Compound & Case & Method & Remark & Result \\
\hline
aqueous cleavage of the Si-O bond of Si(CH$_{2}$Cl)(CH$_{3}$)$_{2}$-OSiH$_{3}$ (a cluster model of a silylated oxide or low-k film) by HF with H$_{3}$O⁺ & direct mechanism with no adduct intermediate, 3 additional explicit waters, preformed etchant complex at 1 mol/L & LC-ωPBE-D3(BJ)/SMD//B3LYP-D4 & this method missed its lab check & Gibbs energy barrier at 25 °C (largest rise from the reactants or any minimum reached first) 85.9 kJ/mol; log10 of the Eyring rate per bond in s⁻¹ (25 °C, 1 mol/L of preassociated etchant) -2.3 \\
H$_{3}$PO$_{4}$-induced splitting of Al(OH)$_{2}$(H$_{2}$O)-AsH$_{2}$ (AlAs model cluster) at its Al–As bond under aqueous conditions & with 3 extra explicit water molecules and 1 M etchant, via a direct route with no adduct, other than the lowest route identified & LC-ωPBE-D3(BJ)/SMD//B3LYP-D4 & this method missed its lab check; the metal has fewer neighbors than in many solids, so may react far more easily than its film; the metal may hold too few waters; ωB97M-V's barriers on metals are below measured ones & Gibbs energy barrier at 25 °C (largest rise from the reactants or any minimum reached first) 33.4 kJ/mol \\
the aqueous oxidation of the In-P bond of In(OH)2(H2O)-PH2 (a cluster model of InP) by H2O2 & no further explicit waters, etchant at 1 mol/L, an alternative to the lowest path found, multistep oxidation & ωB97M-V/C-PCM//B3LYP-D4 & this method missed its lab check; the vibrations don't confirm a saddle; probably too high, as this functional overestimates saddles with a long O-O bond; the metal has fewer neighbors than in many solids, so may react far more easily than its film; the metal may hold too few waters; ωB97M-V's barriers on metals are below measured ones & Gibbs energy barrier at 25 °C (largest rise from the reactants or any minimum reached first) 134.1 kJ/mol \\
the aqueous cleavage of the Si-N bond of Si(NH2)2(OH)-NHSiH3 (a cluster model of silicon nitride) by H3PO4 & 3 further explicit waters, etchant at 1 mol/L, a second alternative to the lowest path found, associative path & PBE0-D3(BJ)/SMD//B3LYP-D4 & this method missed its lab check; ωB97M-V's Si-N barriers are far below those from measured etch rates & Gibbs energy barrier at 25 °C (largest rise from the reactants or any minimum reached first) 51.1 kJ/mol \\
aqueous oxidation of the Ge-H bond of GeH2(GeH3)-H (a cluster model of germanium) by peracetic acid with HF & extra explicit H2O: 3, etchant: 1 M and preassociated, oxidation: single-step & ωB97M-V/C-PCM//B3LYP-D4 & this method missed its lab check; B3LYP-D4 and ωB97M-V disagree, so the saddle may be misplaced; probably too high, as this functional overestimates saddles with a long O-O bond; ωB97M-V's barriers for Ge and SiGe are far above those from measured etch rates & Gibbs energy barrier at 25 °C (largest rise from the reactants or any minimum reached first) 143.5 kJ/mol; log10 of the Eyring rate per bond in s⁻¹ (25 °C, 1 mol/L of preassociated etchant) -12.3 \\
rupture of the Si–N linkage of Si(NHSiH$_{3}$)$_{2}$(NH$_{2}$)-NH$_{2}$, a molecular model of silicon nitride, by F⁻ together with NH$_{4}$⁺ in aqueous medium & associative alternative to the most favorable pathway found, 1 M etchant as a preformed complex, 3 added explicit waters & ωB97M-V/C-PCM//B3LYP-D4 & this method missed its lab check; ωB97M-V's Si-N barriers are far below those from measured etch rates & Gibbs energy barrier at 25 °C (largest rise from the reactants or any minimum reached first) 54.6 kJ/mol \\
wet-etch scission of the Si-O bond in the silicon oxynitride cluster Si(NH$_{2}$)$_{2}$(OH)-OSiH$_{3}$ by 2 × HF & 1 M pre-complexed etchant, +3 explicit H2O, associative route & LC-ωPBE-D3(BJ)/SMD//B3LYP-D4 & this method missed its lab check; probably overstates the barrier, as another protonated group would leave first & Gibbs energy barrier at 25 °C (largest rise from the reactants or any minimum reached first, even off the path) 84.2 kJ/mol; log10 of the Eyring rate per bond in s⁻¹ (25 °C, 1 mol/L of preassociated etchant) -2.0 \\
aqueous cleavage of the Si-O bond of SiH2(SiH3)-OH (a cluster model of silicon) by acid hydrolysis with H3O⁺ & plus 3 explicit H2O, etchant conc. 1 M, proceeding associatively & PBE0-D3(BJ)/SMD//B3LYP-D4 & this method missed its lab check; probably too high, as the hydronium must stay beside the bond & Gibbs energy barrier at 25 °C (largest rise from the reactants or any minimum reached first) 49.0 kJ/mol; log10 of the Eyring rate per bond in s⁻¹ (25 °C, 1 mol/L of etchant) 4.2 \\
aq. Br$_{2}$ oxidation of In(OH)$_{2}$(H$_{2}$O)-AsH$_{2}$ (In-As bond, InAs cluster model) & with 3 extra water molecules treated explicitly, 1 mol L⁻¹ etchant, oxidation via a multistep mechanism & LC-ωPBE-D3(BJ)/SMD//B3LYP-D4 & this method missed its lab check; rough, as its top isn't a saddle; the metal has fewer neighbors than in many solids, so may react far more easily than its film; the metal may hold too few waters; ωB97M-V's barriers on metals are below measured ones & Gibbs energy barrier at 25 °C (largest rise from the reactants or any minimum reached first) 2.3 kJ/mol; log10 of the Eyring rate per bond in s⁻¹ (25 °C, 1 mol/L of etchant) 12.4 \\
attack of H$_{2}$O$_{2}$ on the oxidized zirconium nitride surface model ZrF$_{3}$-NH$_{2}$ in water that cleaves Zr–N and leaves O–O intact & 3 added explicit waters, c(etchant) = 1 mol/L, via initial addition of the new group to the metal & ωB97M-V/SMD//B3LYP-D4 & this method missed its lab check; the metal has fewer neighbors than in many solids, so may react far more easily than its film; the metal may hold too few waters; ωB97M-V's barriers on metals are below measured ones & Gibbs energy barrier at 25 °C (largest rise from the reactants or any minimum reached first) 47.4 kJ/mol; log10 of the Eyring rate per bond in s⁻¹ (25 °C, 1 mol/L of etchant) 4.5 \\
oxidation of the Si-Si bond of Si(SiH$_{3}$)$_{3}$-SiH$_{3}$ (Si cluster model) by H$_{2}$O$_{2}$(aq) with F⁻(aq) & multi-step oxidation pathway, 3 extra explicit waters, 1 mol L⁻¹ pre-associated etchant & r2SCAN-D4/SMD//B3LYP-D4 & this method missed its lab check & Gibbs energy barrier at 25 °C (largest rise from the reactants or any minimum reached first) 69.4 kJ/mol; log10 of the Eyring rate per bond in s⁻¹ (25 °C, 1 mol/L of preassociated etchant) 0.6 \\
wet-etch step in which aqueous F⁻ breaks the In-O bond of the In$_{2}$O$_{3}$ cluster model InCl$_{2}$(H$_{2}$O)-OIn(OH)$_{2}$(H$_{2}$O) & 3 added explicit waters, c(etchant) = 1 mol/L, via initial addition of the new group to the metal & r2SCAN-D4/SMD//B3LYP-D4 & this method missed its lab check; the metal has fewer neighbors than in many solids, so may react far more easily than its film; the metal may hold too few waters; ωB97M-V's barriers on metals are below measured ones; forms with a further bridge, which can be much lower, were left out & Gibbs energy barrier at 25 °C (largest rise from the reactants or any minimum reached first) 40.7 kJ/mol; log10 of the Eyring rate per bond in s⁻¹ (25 °C, 1 mol/L of etchant) 5.7 \\
Ge-Ge bond cleavage by HF in the germanium cluster model Ge(GeH$_{3}$)(OH)$_{2}$-GeH$_{3}$ in water & 1 further explicit water, etchant at 1 mol/L, an alternative to the lowest path found, direct path with no adduct & r2SCAN-D4/SMD//B3LYP-D4 & this method missed its lab check; ωB97M-V's barriers for Ge and SiGe are far above those from measured etch rates & Gibbs energy barrier at 25 °C (largest rise from the reactants or any minimum reached first) 171.2 kJ/mol \\
Si-O bond rupture in Si(OH)$_{3}$-OH induced by OH⁻ in aqueous solution & plus 2 explicit H2O, etchant conc. 1 M, proceeding associatively & r2SCAN-D4/SMD//B3LYP-D4 & this method missed its lab check & Gibbs energy barrier at 25 °C (largest rise from the reactants or any minimum reached first) 48.0 kJ/mol; log10 of the Eyring rate per bond in s⁻¹ (25 °C, 1 mol/L of etchant) 4.4 \\
Si–N scission of a water-solvated silicon nitride cluster (Si(NHSiH$_{3}$)(NH$_{2}$)$_{2}$-NH$_{2}$) by H$_{3}$PO$_{4}$ in combination with the H$_{3}$O⁺ cation & 1 M pre-complexed etchant, +3 explicit H2O, associative route & LC-ωPBE-D3(BJ)/SMD//B3LYP-D4 & this method missed its lab check; ωB97M-V's Si-N barriers are far below those from measured etch rates & Gibbs energy barrier at 25 °C (largest rise from the reactants or any minimum reached first, even off the path) 44.1 kJ/mol; log10 of the Eyring rate per bond in s⁻¹ (25 °C, 1 mol/L of preassociated etchant) 5.1 \\
aqueous cleavage of the Al-O bond of [AlF2(H2O)3-OH2]⁺ by water & water exchange in pure water, 3 additional explicit water molecules & r2SCAN-D4/SMD//B3LYP-D4 & this method missed its lab check; ωB97M-V's barriers on metals are below measured ones & Gibbs energy barrier at 25 °C (largest rise from the reactants or any minimum reached first) 39.6 kJ/mol; log10 of the Eyring rate per bond in s⁻¹ (25 °C, in pure water) 5.9 \\
SiF$_{3}$–N(CH$_{3}$)SiH$_{3}$ + H2O (aqueous Si–N cleavage, SiCN cluster model) & pure water, 3 explicit water molecules added, via the associative pathway & LC-ωPBE-D3(BJ)/SMD//B3LYP-D4 & this method missed its lab check; ωB97M-V's Si-N barriers are far below those from measured etch rates & Gibbs energy barrier at 25 °C (largest rise from the reactants or any minimum reached first) 41.1 kJ/mol; log10 of the Eyring rate per bond in s⁻¹ (25 °C, in pure water) 5.6 \\
F⁻/NH$_{4}$⁺ etching of the Si-H bond of the SiH(GeH$_{3}$)$_{2}$-H cluster (model for SiGe) in water & 1 M pre-complexed etchant, +3 explicit H2O, associative route & r2SCAN-D4/SMD//B3LYP-D4 & this method missed its lab check & Gibbs energy barrier at 25 °C (largest rise from the reactants or any minimum reached first) 87.0 kJ/mol; log10 of the Eyring rate per bond in s⁻¹ (25 °C, 1 mol/L of preassociated etchant) -2.4 \\
aqueous Sc(OH)F(H$_{2}$O)-OSc(OH)$_{2}$(H$_{2}$O) + HF + H$_{3}$O⁺ reaction (Sc–O cleavage, Sc$_{2}$O$_{3}$ cluster model) & 1 M preassembled etchant plus 3 more explicit water molecules, initial binding of the incoming ligand at the metal, not the lowest channel identified & ωB97M-V/SMD//B3LYP-D4 & this method missed its lab check; the metal has fewer neighbors than in many solids, so may react far more easily than its film; the metal may hold too few waters; ωB97M-V's barriers on metals are below measured ones; forms with a further bridge, which can be much lower, were left out & Gibbs energy barrier at 25 °C (largest rise from the reactants or any minimum reached first) 54.4 kJ/mol \\
H$_{3}$PO$_{4}$-induced splitting of Si(OH)F$_{2}$-OSiH$_{3}$ (SiO$_{2}$ model cluster) at its Si–O bond under aqueous conditions & 1 extra explicit H2O, 1 M etchant, associative mechanism & r2SCAN-D4/SMD//B3LYP-D4 & this method missed its lab check & Gibbs energy barrier at 25 °C (largest rise from the reactants or any minimum reached first) 52.3 kJ/mol; log10 of the Eyring rate per bond in s⁻¹ (25 °C, 1 mol/L of etchant) 3.6 \\
the aqueous cleavage of the Zr-O bond of Zr(OH)3-OZr(OH)3 (a cluster model of ZrO2) by HO2⁻ (keeping its O-O bond) & 3 further explicit waters, etchant at 1 mol/L, an alternative to the lowest path found, a path on which the metal first binds the new group & LC-ωPBE-D3(BJ)/SMD//B3LYP-D4 & this method missed its lab check; the metal has fewer neighbors than in many solids, so may react far more easily than its film; the metal may hold too few waters; ωB97M-V's barriers on metals are below measured ones; forms with a further bridge, which can be much lower, were left out & Gibbs energy barrier at 25 °C (largest rise from the reactants or any minimum reached first) 40.7 kJ/mol \\
aqueous Si–N hydrolysis of the SiF$_{3}$-N(SiH$_{3}$)$_{2}$ cluster model of SiN_x with water as the attacking species & pure water, 4 explicit water molecules added, via the associative pathway & LC-ωPBE-D3(BJ)/SMD//B3LYP-D4 & this method missed its lab check; ωB97M-V's Si-N barriers are far below those from measured etch rates & Gibbs energy barrier at 25 °C (largest rise from the reactants or any minimum reached first) 33.7 kJ/mol; log10 of the Eyring rate per bond in s⁻¹ (25 °C, in pure water) 6.9 \\
the aqueous cleavage of the Zr-O bond of Zr(OSiH3)2(OH)-OSiH3 (a cluster model of a silicate of Zr) by H2O2 (keeping its O-O bond) & 3 further explicit waters, etchant at 1 mol/L, a path on which the metal first binds the new group & PBE0-D3(BJ)/SMD//B3LYP-D4 & this method missed its lab check; the metal has fewer neighbors than in many solids, so may react far more easily than its film; the metal may hold too few waters; ωB97M-V's barriers on metals are below measured ones; forms with a further bridge, which can be much lower, were left out & Gibbs energy barrier at 25 °C (largest rise from the reactants or any minimum reached first) 29.2 kJ/mol; log10 of the Eyring rate per bond in s⁻¹ (25 °C, 1 mol/L of etchant) 7.7 \\
wet-chemical oxidation of the Si-Si bond in the SiGe model cluster Si(OH)$_{3}$-Si(GeH$_{3}$)$_{3}$ by aqueous peracetic acid & with 3 extra water molecules treated explicitly, 1 mol L⁻¹ etchant, oxidation via a multistep mechanism & PBE0-D3(BJ)/SMD//B3LYP-D4 & this method missed its lab check & Gibbs energy barrier at 25 °C (largest rise from the reactants or any minimum reached first) 72.2 kJ/mol; log10 of the Eyring rate per bond in s⁻¹ (25 °C, 1 mol/L of etchant) 0.1 \\
Si-Si bond cleavage in SiH$_{2}$(SiH$_{3}$)-SiH$_{3}$ (a cluster model of silicon) by HF$_{2}$⁻ in aqueous solution & plus 2 explicit H2O, etchant conc. 1 M, proceeding associatively & PBE0-D3(BJ)/SMD//B3LYP-D4 & this method missed its lab check & Gibbs energy barrier at 25 °C (largest rise from the reactants or any minimum reached first) 106.7 kJ/mol; log10 of the Eyring rate per bond in s⁻¹ (25 °C, 1 mol/L of etchant) -5.9 \\
Si(SiH$_{3}$)$_{3}$-Br + HF$_{2}$⁻ (Si-Br cleavage in water, cluster model of halogen-etched Si) & 1 extra explicit H2O, 1 M etchant, associative mechanism & LC-ωPBE-D3(BJ)/SMD//B3LYP-D4 & this method missed its lab check; rough, as its top isn't a saddle; with so few waters the barrier may be far off & Gibbs energy barrier at 25 °C (largest rise from the reactants or any minimum reached first) 35.3 kJ/mol; log10 of the Eyring rate per bond in s⁻¹ (25 °C, 1 mol/L of etchant) 6.6 \\
reaction Si(OH)$_{3}$-OH + H2O (Si–O cleavage, aq) & in pure water, 4 extra waters treated explicitly, associative pathway other than the most favorable one found & ωB97M-V/SMD//B3LYP-D4 & this method missed its lab check & Gibbs energy barrier at 25 °C (largest rise from the reactants or any minimum reached first) 89.2 kJ/mol \\
the aqueous cleavage of the Si-N bond of Si(NHSiH3)(NH2)2-NH2 (a cluster model of silicon nitride) by HF with HCl & 3 further explicit waters, etchant at 1 mol/L, its parts already together, associative path & ωB97M-V/C-PCM//B3LYP-D4 & this method missed its lab check; ωB97M-V's Si-N barriers are far below those from measured etch rates & Gibbs energy barrier at 25 °C (largest rise from the reactants or any minimum reached first) 31.3 kJ/mol; log10 of the Eyring rate per bond in s⁻¹ (25 °C, 1 mol/L of preassociated etchant) 7.3 \\
the aqueous oxidation of the Si-Si bond of SiF-Si at a corner of a ten-atom cage cut from silicon and capped with H, as on a (111) face (a cluster model of silicon) by HO2⁻ & 3 further explicit waters, etchant at 1 mol/L, multistep oxidation & ωB97M-V/SMD//B3LYP-D4 & this method missed its lab check & Gibbs energy barrier at 25 °C (largest rise from the reactants or any minimum reached first, even off the path) 52.0 kJ/mol; log10 of the Eyring rate per bond in s⁻¹ (25 °C, 1 mol/L of etchant) 3.7; log10 of the second-order Eyring rate constant per bond in L mol⁻¹ s⁻¹ (25 °C, dilute limit) 6.4 \\
aqueous-phase silicon–oxygen bond scission by H$_{2}$PO$_{4}$⁻ in silicon oxynitride modeled as the Si(NH$_{2}$)$_{2}$(OH)-OSiH$_{3}$ cluster & plus 3 explicit H2O, etchant conc. 1 M, proceeding associatively & ωB97M-V/SMD//B3LYP-D4 & this method missed its lab check; probably overstates the barrier, as another protonated group would leave first & Gibbs energy barrier at 25 °C (largest rise from the reactants or any minimum reached first, even off the path) 60.1 kJ/mol; log10 of the Eyring rate per bond in s⁻¹ (25 °C, 1 mol/L of etchant) 2.3 \\
scission of the Si-O bond of SiH(CH$_{3}$)$_{2}$-OSiH$_{3}$ by acid hydrolysis with H$_{3}$O⁺ in aqueous medium, with SiH(CH$_{3}$)$_{2}$-OSiH$_{3}$ a cluster model of a silylated oxide or low-k film & plus 3 explicit H2O, etchant conc. 1 M, proceeding associatively & r2SCAN-D4/SMD//B3LYP-D4 & this method missed its lab check; probably too high, as the hydronium must stay beside the bond & Gibbs energy barrier at 25 °C (largest rise from the reactants or any minimum reached first) 89.0 kJ/mol; log10 of the Eyring rate per bond in s⁻¹ (25 °C, 1 mol/L of etchant) -2.8 \\
aqueous reaction Si(NH$_{2}$)$_{3}$-NH$_{2}$ + F⁻ (Si–N cleavage, SiN_x cluster model) & plus 6 explicit H2O, etchant conc. 1 M, proceeding associatively & LC-ωPBE-D3(BJ)/SMD//B3LYP-D4 & this method missed its lab check; ωB97M-V's Si-N barriers are far below those from measured etch rates & Gibbs energy barrier at 25 °C (largest rise from the reactants or any minimum reached first) 44.0 kJ/mol; log10 of the Eyring rate per bond in s⁻¹ (25 °C, 1 mol/L of etchant) 5.1 \\